First-principles data

4H-SiC, As on the Si site adjacent to interstitial H, Si(h) site, total magnetization 0 μ_B (q = +2) and 1 μ_B (q = +1), metastable structure at q = +1 by HISS (remark: one charge is never the lowest (negative U); the pair isn't bound at some charges; one vibration describes it poorly; such barriers missed their lab check, and real ones can be far lower) => classical activation energy for hole capture at charge +1, from the CC diagram 0.08 eV
rutile SnO2 (P42/mnm), Bi on Sn's site, net spin 0 μB at charge +1 and 1 μB at charge 0 by HISS (remark: such barriers missed their lab check, and real ones can be far lower) => classical activation energy for hole capture at charge 0, from the CC diagram 0.94 eV
wurtzite ZnO (P63mc), As on O's site, net spin 1 μB at charge +2 and 2 μB at charge +1, in a metastable form at charge +2 by HSE06 (remark: one charge is never the lowest (negative U); a lower electronic state was found; from an extrapolated curve; such barriers missed their lab check, and real ones can be far lower) => height of the crossing point above the initial-state minimum in the configuration coordinate diagram, electron capture at q = +2 1.24 eV
rhombohedral LaAlO3 (R-3c), N on O's site, net spin 0 μB at charge +3 and 1 μB at charge +2, in a metastable form at charge +2 by DD-r²SCAN (remark: it has rearranged away from the named sites; one charge is never the lowest (negative U); from an extrapolated curve; such barriers missed their lab check, and real ones can be far lower) => height of the crossing point above the initial-state minimum in the configuration coordinate diagram, electron capture at q = +3 0.00 eV, Marcus activation energy for electron capture by the defect in charge state +3 0.00 eV, non-radiative hole-capture barrier by Marcus theory, starting from charge state +2 2.26 eV
beta-Si3N4, C on the Si site, spin magnetic moments of 1 and 0 μB in charge states -3 and -4, respectively by DD-r²SCAN (remark: one charge is never the lowest (negative U); it has rearranged away from the named sites; the same atoms are lower as another defect; an unsure charge correction; the carrier changes its orbital on the way; such barriers missed their lab check, and real ones can be far lower) => height of the crossing point above the initial-state minimum in the configuration coordinate diagram, electron capture at q = -3 0.51 eV, Marcus activation energy for electron capture by the defect in charge state -3 0.16 eV, non-radiative hole-capture barrier by Marcus theory, starting from charge state -4 1.79 eV
ZnGaInO4 (P2/m), Ga on the Zn site adjacent to Zn on the Ga site, ordered cation arrangement, net magnetization 1 μB (q = +1), 0 μB (q = 0), local-minimum rather than ground-state structure for q = 0 by DD-r²SCAN (remark: the carrier changes its orbital on the way; such barriers missed their lab check, and real ones can be far lower) => height of the crossing point above the initial-state minimum in the configuration coordinate diagram, electron capture at q = +1 0.74 eV, Marcus activation energy for electron capture by the defect in charge state +1 1.10 eV, non-radiative hole-capture barrier by Marcus theory, starting from charge state 0 0.00 eV
alpha-Al2O3 (R-3c), Mn on the Al site, spin magnetic moments of 4 and 5 μB in charge states 0 and -1, respectively by HISS (remark: the carrier changes its orbital on the way; such barriers missed their lab check, and real ones can be far lower) => height of the crossing point above the initial-state minimum in the configuration coordinate diagram, electron capture at q = 0 1.63 eV, Marcus activation energy for electron capture by the defect in charge state 0 1.64 eV, non-radiative hole-capture barrier by Marcus theory, starting from charge state -1 0.84 eV
Si, Zn substitutional adjacent to interstitial C, total spin moment of 0 μB in the 0 charge state and 1 μB in the -1 charge state, with a metastable structure in the -1 charge state by HSE06 (remark: it has rearranged away from the named sites; the same atoms are lower as another defect; one charge would lose its carrier to a band; such barriers missed their lab check, and real ones can be far lower) => height of the crossing point above the initial-state minimum in the configuration coordinate diagram, electron capture at q = 0 0.06 eV
rutile TiO2 (P42/mnm), Pt on Ti's site, net spin 1 μB at charge -1 and 0 μB at charge -2 by DD-r²SCAN (remark: the spin is unsure; depends on the cell's size; such barriers missed their lab check, and real ones can be far lower) => height of the crossing point above the initial-state minimum in the configuration coordinate diagram, electron capture at q = -1 0.00 eV, Marcus activation energy for electron capture by the defect in charge state -1 0.00 eV
wurtzite GaN (P63mc), Zn on Ga's site next to a vacancy of Ga, net spin 2 μB at charge -2 and 1 μB at charge -3, in a metastable form at charge -3 by HISS (remark: the pair isn't bound at some charges; from an extrapolated curve; such barriers missed their lab check, and real ones can be far lower) => classical activation energy for hole capture at charge -3, from the CC diagram 1.60 eV
zircon (ZrSiO4), Si vacancy, total spin moment of 0 μB in the -2 charge state and 1 μB in the -3 charge state, with a metastable structure in the -2 charge state by DD-r²SCAN (remark: one charge is never the lowest (negative U); a lower electronic state was found; one vibration describes it poorly; the carrier moves to other atoms on the way, and a lower barrier may exist; such barriers missed their lab check, and real ones can be far lower) => height of the crossing point above the initial-state minimum in the configuration coordinate diagram, electron capture at q = -2 0.01 eV, Marcus activation energy for electron capture by the defect in charge state -2 0.12 eV
monoclinic HfO2 (P21/c), Ca on the Hf site adjacent to interstitial F, total spin moment of 1 μB in the -2 charge state and 0 μB in the -3 charge state, with a metastable structure in the -3 charge state by DD-r²SCAN (remark: one charge is never the lowest (negative U); the host also self-traps holes; from an extrapolated curve; such barriers missed their lab check, and real ones can be far lower) => classical activation energy for hole capture at charge -3, from the CC diagram 0.39 eV
β-Ga2O3 (C2/m), F on O's site next to a vacancy of Ga, on the Ga site with 4 O neighbours at a mean 1.84 Å and the O site with 3 Ga neighbours at a mean 1.91 Å, net spin 3 μB at charge +1 and 2 μB at charge 0, in a metastable form at charge 0 by HSE06 (remark: the spin is unsure; the host also self-traps holes; such barriers missed their lab check, and real ones can be far lower) => classical activation energy for hole capture at charge 0, from the CC diagram 0.00 eV, non-radiative hole-capture barrier by Marcus theory, starting from charge state 0 0.00 eV
wurtzite AlN (P63mc), Ta on Al's site, net spin 1 μB at charge +1 and 2 μB at charge 0 by HSE06 (remark: from an extrapolated curve; such barriers missed their lab check, and real ones can be far lower) => height of the crossing point above the initial-state minimum in the configuration coordinate diagram, electron capture at q = +1 0.25 eV
bixbyite In2O3 (Ia-3), N on O's site next to a vacancy of O, net spin 0 μB at charge +3 and 1 μB at charge +2, in a metastable form at charge +2 by HISS (remark: one charge is never the lowest (negative U); the pair isn't bound at some charges; the host also self-traps holes; such barriers missed their lab check, and real ones can be far lower) => classical activation energy for hole capture at charge +2, from the CC diagram 1.48 eV
zincblende SiGe, Si vacancy adjacent to interstitial F, ordered alloy, total magnetic moment 1 μB for q = 0 and 2 μB for q = -1 by r²SCAN (remark: the same atoms are lower as another defect; the spin is unsure; from an extrapolated curve; such barriers missed their lab check, and real ones can be far lower) => classical activation energy for hole capture at charge -1, from the CC diagram 0.38 eV
hexagonal La2O3 (P-3m1), N on O's site, net spin 0 μB at charge +7 and 1 μB at charge +6, in a metastable form at charge +6 by HISS (remark: it has rearranged away from the named sites; one charge is never the lowest (negative U); an unsure charge correction; from an extrapolated curve; such barriers missed their lab check, and real ones can be far lower) => height of the crossing point above the initial-state minimum in the configuration coordinate diagram, electron capture at q = +7 0.04 eV
Ge, C substitutional adjacent to a P substitutional, spin magnetic moments of 1 and 0 μB in charge states 0 and -1, respectively by HISS (remark: the pair isn't bound at some charges; from an extrapolated curve; such barriers missed their lab check, and real ones can be far lower) => classical activation energy for hole capture at charge -1, from the CC diagram 1.23 eV
MgO, Ni on the Mg site, spin magnetic moments of 1 and 2 μB in charge states +1 and 0, respectively by HISS (remark: the carrier changes its orbital on the way; from an extrapolated curve; such barriers missed their lab check, and real ones can be far lower) => classical activation energy for hole capture at charge 0, from the CC diagram 0.01 eV
cubic BAs (F-43m), vacancy of As, net spin 1 μB at charge 0 and 0 μB at charge -1 by r²SCAN (remark: the same atoms are lower as another defect; the spin is unsure; may be a broken-symmetry spin state; from an extrapolated curve; such barriers missed their lab check, and real ones can be far lower) => classical activation energy for hole capture at charge -1, from the CC diagram 2.23 eV
HfZrO4 (Pc), Fe on Hf's site, net spin 4 μB at charge +2 and 5 μB at charge +1, in a metastable form at charge +1 by r²SCAN (remark: the same atoms are lower as another defect; a lower electronic state was found; the host also self-traps holes; such barriers missed their lab check, and real ones can be far lower) => classical activation energy for hole capture at charge +1, from the CC diagram 0.07 eV
GaP, Ir on the Ga site, spin magnetic moments of 1 and 0 μB in charge states +1 and 0, respectively by HISS (remark: the spin is unsure; a lower electronic state was found; from an extrapolated curve; such barriers missed their lab check, and real ones can be far lower) => classical activation energy for hole capture at charge 0, from the CC diagram 0.24 eV
quartz-type GeO2, Mg on the Ge site, total spin moment of 0 μB in the 0 charge state and 1 μB in the -1 charge state, with a metastable structure in the 0 charge state by r²SCAN (remark: it has rearranged away from the named sites; a lower electronic state was found; one vibration describes it poorly; such barriers missed their lab check, and real ones can be far lower) => classical activation energy for hole capture at charge -1, from the CC diagram 0.00 eV